Computed values

According to r2SCAN meta-GGA, N<sub>O</sub> (next to 6 Cd) in ordered Cd<sub>0.8</sub>Hg<sub>0.2</sub>O (C2/m, no. 12) (1 in 15) has a substitution energy of 4.78 eV.

At the HSE06 hybrid DFT level, Lu<sub>Sc</sub> in Rh<sub>2</sub>Sc<sub>3</sub>Mg<sub>3</sub> (P-62m, no. 189) (1 in 9) shows a substitution energy of 0.18 eV.

According to r2SCAN+D3(BJ), I<sub>Se</sub> in Bi<sub>3</sub>SbSeTe<sub>5</sub> (R3m, no. 160) (1 in 4) has a substitution energy of 0.39 eV.

At the SevenNet-0 (machine-learned potential) level, S substituting for N (site 2 of 3) in YWN3 (Pm) (1 in 21) (remark: doubtful) shows a substitution energy of 0.16 eV.

At the PET-MAD-S 1.6 (machine-learned potential) level, Ge<sub>Si</sub> (site 6 of 6) in PdSi<sub>3</sub>P<sub>2</sub> (P1, no. 1) (1 in 18) shows a substitution energy of 0.30 eV.

According to DFT (PBEsol), Be<sub>Mg</sub> in chalcopyrite MgGeP<sub>2</sub> (1 in 10) has a substitution energy of 0.65 eV.

At the DFT (PBEsol) level, Ti substituting for Sc in a sheet of ScSe2 (1 in 12) shows a substitution energy of 1.47 eV.

At the HSE06 hybrid DFT level, Si<sub>In</sub> in D019 InTi<sub>3</sub> (1 in 6) shows a substitution energy of -1.24 eV.

At the r2SCAN+D3(BJ)-ATM level, Cd<sub>Hg</sub> in SnHgAg<sub>2</sub>Te<sub>4</sub> (I-42m, no. 121) (1 in 4) shows a substitution energy of -0.68 eV.

At the HSE06 hybrid DFT level, Zn substituting for Si (site 2 of 4) in Pd3NiSi4 (Pm) (1 in 16) shows a substitution energy of -0.17 eV.

According to DFT (PBEsol), Be<sub>Mg</sub> (next to 3 Se and 1 Te) in Cd<sub>4</sub>Mg<sub>2</sub>Se<sub>5</sub>Te (P3m1, no. 156) (1 in 8) has a substitution energy of 1.52 eV.

According to MACE-MPA-0 (machine-learned potential), Rh<sub>Ga</sub> (site 2 of 2) in Ga<sub>4</sub>CaO<sub>7</sub> (C2/c, no. 15) (1 in 8) has a substitution energy of 5.28 eV.

At the PET-OMat-S (machine-learned potential) level, Sb<sub>In</sub> in CsCl-type InRh (1 in 16) shows a substitution energy of 0.70 eV.

At the r2SCAN meta-GGA level, Si<sub>P</sub> (next to 4 In) in ordered In<sub>0.5</sub>Ga<sub>0.5</sub>P (P-4m2, no. 115) (1 in 12) shows a substitution energy of 1.83 eV.

According to HSE06 hybrid DFT, Al<sub>Zn</sub> (site 2 of 2) in ordered Cd<sub>0.4</sub>Zn<sub>0.6</sub>S (C2, no. 5) (1 in 9) (remark: doubtful: it includes the strain energy of another functional's geometry) has a substitution energy of 0.94 eV.

According to PET-OMat-S (machine-learned potential), Ge<sub>Sn</sub> in SnInAg<sub>5</sub> (P4/mmm, no. 123) (1 in 4) (remark: doubtful: it relaxed to a cell whose proportions differ from the given one's by over 8%) has a substitution energy of 0.42 eV.

According to DFT (PBEsol), Tl<sub>Ge</sub> in PdGeS (Pca2<sub>1</sub>, no. 29) (1 in 8) has a substitution energy of 1.54 eV.

At the r2SCAN meta-GGA level, Al<sub>Cr</sub> in CrBaS<sub>2</sub> (P4/nmm, no. 129) (1 in 8) shows a substitution energy of -0.26 eV.

At the DFT (PBEsol) level, Sn substituting for Bi in Ba2ZnBi2 (C2/c) (1 in 12) (remark: doubtful) shows a substitution energy of 0.70 eV.

According to DFT (PBEsol), Na<sub>Hf</sub> (site 3 of 3) in TaHf<sub>5</sub>C<sub>4</sub>N<sub>2</sub> (P-3m1, no. 164) (1 in 15) has a substitution energy of 3.94 eV.

According to DFT-LDA, Mn<sub>Ni</sub> in NiTi<sub>3</sub>Ge<sub>2</sub>Si<sub>2</sub> (Pm, no. 6) (1 in 4) (remark: doubtful: it includes the strain energy of another functional's geometry) has a substitution energy of 0.75 eV.

According to DFT-LDA, I<sub>S</sub> in IrSF (R3m, no. 160) (1 in 16) (remark: doubtful: it includes the strain energy of another functional's geometry) has a substitution energy of 2.36 eV.

According to HSE06 hybrid DFT, In<sub>Sb</sub> (next to 1 Au, 2 Pd and 1 Sb) in AuPd<sub>3</sub>Sb<sub>8</sub> (R-3, no. 148) (1 in 16) has a substitution energy of 0.23 eV.

According to OFR2, Sb<sub>Sn</sub> in SnTaK<sub>2</sub>O<sub>6</sub> (Fm-3m, no. 225) (1 in 4) (remark: doubtful: it includes the strain energy of another functional's geometry) has a substitution energy of -0.96 eV.

At the DFT (PBEsol) level, As<sub>S</sub> (site 3 of 3) in CuLa<sub>3</sub>SiS<sub>7</sub> (P6<sub>3</sub>, no. 173) (1 in 28) shows a substitution energy of 2.73 eV.

According to HSE06 hybrid DFT, As<sub>Se</sub> in InSbSe<sub>2</sub> (R-3m, no. 166) (1 in 14) (remark: doubtful: it includes the strain energy of another functional's geometry) has a substitution energy of 0.60 eV.

At the r2SCAN meta-GGA level, C<sub>N</sub> in Mo<sub>3</sub>N<sub>2</sub> (R-3m, no. 166) (1 in 14) shows a substitution energy of 0.85 eV.

According to PET-OMat-S (machine-learned potential), Zn substituting for Mg in MgTi (P4/nmm) (1 in 18) has a substitution energy of -0.31 eV.

According to rSCAN, Sb<sub>Si</sub> in Ag<sub>3</sub>Y<sub>3</sub>Si<sub>2</sub>Ge (P31m, no. 157) (1 in 6) (remark: doubtful: it includes the strain energy of another functional's geometry) has a substitution energy of -0.22 eV.

At the r2SCAN+rVV10 level, Pb<sub>Ge</sub> in ordered Sn<sub>0.8</sub>Ge<sub>0.2</sub>Se (I4, no. 79) (1 in 4) shows a substitution energy of -0.99 eV.

At the DFT-LDA level, In<sub>Bi</sub> (site 1 of 2) in Bi<sub>5</sub>Ca<sub>8</sub>S (I-4, no. 82) (1 in 10) shows a substitution energy of 1.56 eV.

At the r2SCAN meta-GGA level, Si substituting for Ge in BaIrGe (P4/nmm) (1 in 16) shows a substitution energy of -0.50 eV.